{"formula": "Zr3Se4Te2", "case": "sheet", "xc": "DFT (PBEsol)", "vacuum work function [eV]": 5.05}
{"formula": "TaNb6Mo2(100) surface", "sg": "No. 12", "case": "19.5 Å film", "xc": "HSEsol", "vacuum work function [eV]": 3.82}
{"formula": "La3Y2Au3", "case": "(001) surface slab, about 11 Å thick (on the ordered crystal's own axes), with Sc for the outermost Y", "xc": "hybrid DFT (HSE06)", "vacuum work function [eV]": 3.02}
{"formula": "Mg5YAg6(001) surface", "sg": "No. 10", "case": "21.3 Å film", "xc": "OFR2", "vacuum work function [eV]": 4.04}
{"formula": "TaCo(010) surface", "sg": "No. 63", "case": "12.4 Å film", "xc": "HISS", "vacuum work function [eV]": 3.81}
{"formula": "SrMg2Rh2(100) surface", "sg": "No. 127", "case": "3.9 Å film", "xc": "optB88-vdW", "vacuum work function [eV]": 2.59}
{"formula": "Mg5Rh4Ga2", "sg": "P-1", "case": "(001) surface, 7.5 Å film", "xc": "v2-sregTM", "vacuum work function [eV]": 3.93}
{"formula": "nickel disilicide", "case": "(311) surface slab, about 15 Å thick, with Al for the outermost Si", "xc": "BEEF-vdW", "vacuum work function [eV]": 4.93}
{"formula": "Sr2Pd2In3", "sg": "C2/m", "case": "(001) surface, 7.0 Å film", "xc": "hybrid DFT (HSE06)", "vacuum work function [eV]": 3.96}
{"formula": "HfZrMo(100) surface", "sg": "No. 107", "case": "8.4 Å film", "xc": "SG4", "vacuum work function [eV]": 3.27}
{"formula": "NbNi2Si2(100) surface", "sg": "No. 139", "case": "3.6 Å film", "xc": "DFT (r2SCAN)", "vacuum work function [eV]": 4.57}
{"formula": "Ta3NbMo2", "sg": "P4/mmm", "case": "(110) surface, 9.1 Å film", "xc": "DFT (r2SCAN)", "vacuum work function [eV]": 4.64}
{"formula": "MgZr", "sg": "P4/nmm", "case": "(001) surface, 9.5 Å film", "xc": "DFT (PBEsol)", "vacuum work function [eV]": 3.65}
{"formula": "WCr", "case": "(001) surface slab, about 12 Å thick, with V for the outermost W", "xc": "DFT (r2SCAN)", "remark": "doubtful", "vacuum work function [eV]": 3.39}
{"formula": "Mg3ZnAl3(0001) surface", "sg": "No. 176", "case": "11.7 Å film", "xc": "vdW-DF2", "vacuum work function [eV]": 3.91}
{"formula": "Ca6Pd2Ge(10-10) surface", "sg": "No. 189", "case": "13.4 Å film", "xc": "DFT (PBEsol)", "vacuum work function [eV]": 2.81}
{"formula": "TiWSi(001) surface", "sg": "No. 62", "case": "8.0 Å film", "xc": "TM", "vacuum work function [eV]": 4.58}
{"formula": "CoAu2AgIn(11-20) surface", "sg": "No. 156", "case": "8.7 Å film", "xc": "hybrid DFT (HSE06)", "remark": "doubtful: the cells may differ in a second way, such as a distortion that only some of them made, so their differences needn't come from the stated change", "vacuum work function [eV]": 4.46}
{"formula": "Ba2IrNiZn6(10-10) surface", "sg": "No. 166", "case": "7.6 Å film", "xc": "DFT (r2SCAN)", "vacuum work function [eV]": 2.90}
{"formula": "TiNb4Ge3(101) surface", "sg": "No. 140", "case": "4.5 Å film", "xc": "hybrid DFT (HSE06)", "vacuum work function [eV]": 4.09}
{"formula": "Ba2SrMg(110) surface", "sg": "No. 123", "case": "18.3 Å film", "xc": "DFT (PBEsol)", "remark": "doubtful: the differences between the cells may be largely numerical noise or rounding", "vacuum work function [eV]": 2.58}
{"formula": "Sc2SbSe(100) surface", "sg": "No. 62", "case": "10.2 Å film", "xc": "DFT (r2SCAN)", "vacuum work function [eV]": 4.19}
{"formula": "moly disilicide", "case": "(001) surface slab, about 8 Å thick, with Ge for the outermost Si", "xc": "DFT-LDA", "vacuum work function [eV]": 4.64}
{"formula": "La6P5S(010) surface", "sg": "No. 12", "case": "6.3 Å film", "xc": "optB88-vdW", "vacuum work function [eV]": 3.03}